Calculated properties

F transfer to the surface (SiClF* → SiCl* + F*) on the Si-terminated C54-TiSi2(111) slab with a preadsorbed Si adlayer of 17.6 atoms nm⁻² (A = 1.36 nm²) was studied in r2SCAN+rVV10//rev-vdW-DF2 (remark: the same calculation in rev-vdW-DF2 missed its lab check on clean surfaces' barriers; the surface itself rearranges; the layer rearranges into a lower form than its reference; an adsorbed state may be short-lived; the layer has a lower arrangement that the search missed; the search may have missed a lower arrangement of the layer), where its Ea,rev (from separately adsorbed products) equals 0.85 eV.